First-principles data

Formula, Space group, Theory, Result
Li2Sn2S3, "C2/c, No. 15", r2SCAN+rVV10, shear modulus 19 GPa; Young's modulus 45 GPa
Ag2Zn2W2O9, "P-3c1, No. 165", HSE06, net moment 0.0 μB/atom